Calculated properties

gaseous Al(NCO)2 (name: bis(isocyanato)aluminium) was studied in binary-encounter-Bethe (BEB) theory on Hartree-Fock orbitals with an ωB97M-V threshold (remark: not checked against measurements), where its maximum total electron-impact ionization cross section equals 10.5 Å² and its energy of the electron-impact ionisation cross-section maximum equals 86 eV.